With DFT (PBE), we obtain for the (100) surface of Ru2GaP (P21) (9.4 Å film) (remark: doubtful: it includes the strain energy of another functional's geometry) a surface energy of 1.9 J/m².
Calculations on W$_{6}$Ta(001) surface (#12) (d$_{slab}$ = 7.0 Å) with DFT (PBEsol) yield a near-Fermi-level density of states (DOS, window half-width ≈ 0.2 eV) of 0.777 states/eV per atom.
Calculations on TlLi$_{3}$Te$_{3}$ (#221) with DFT (PBEsol) (remark: doubtful) yield a near-Fermi-level density of states (DOS, window half-width ≈ 0.4 eV) of 0.371 states/eV per atom.
With SevenNet-0 (machine-learned potential), we obtain for CuLiO$_{2}$(100) surface (#12) (d$_{slab}$ = 10.0 Å) a surface energy of 0.2 J/m².
With r2SCAN meta-GGA, we obtain for ZnGeAsP (#24) a mixing enthalpy with respect to I$\bar{4}$2d ZnGeAs$_{2}$ and I$\bar{4}$2d ZnGeP$_{2}$ of 7.463 meV atom⁻¹.
Calculations on AuCu3-type In$_{3}$Y (#221) with r2SCAN meta-GGA (remark: doubtful) yield a near-Fermi-level density of states (DOS, window half-width ≈ 0.4 eV) of 0.353 states/eV per atom.
Experimentally, InCuS2 (chalcopyrite, I-42d) has an electron affinity of 4.04 eV. With DFT (PBE), we obtain for the (110) surface of roquesite (InCuS$_{2}$) (d$_{slab}$ = 3.9 Å) an E$_{vac}$ − E$_{CBM}$ of 4.0 eV.
Calculations on PtCo(11$\bar{2}$0) surface (#166) (d$_{slab}$ = 9.3 Å) with DFT-LDA yield a work function φ of 5.1 eV.
Calculations on Al$_{2}$InSb$_{3}$(100) surface (#119) (d$_{slab}$ = 6.7 Å) with r2SCAN meta-GGA yield a theoretical minimum vertical band gap of 0.787 eV.
With DFT (PBEsol), we obtain for the Hf$_\text{Ca}$ defect in C15 Pd$_{2}$Ca (Hf doping level: 25%) a near-Fermi-level density of states (DOS, window half-width ≈ 0.4 eV) of 0.516 states/eV per atom.
Calculations on the neutral V$_\text{Ni}$ defect in skutterudite-type NiP$_{3}$ (32-atom host supercell) with DFT (PBEsol) yield a near-Fermi-level density of states (DOS, window half-width ≈ 0.4 eV) of 0.368 states/eV per atom.
When bulk SiO2 (phase not stated) is measured, the band gap is 9.0 eV (300 K). With DFT (PBEsol), we obtain for SiO$_{2}$(010) surface (#33) (d$_{slab}$ = 7.1 Å) a theoretical bandgap energy of 3.6 eV.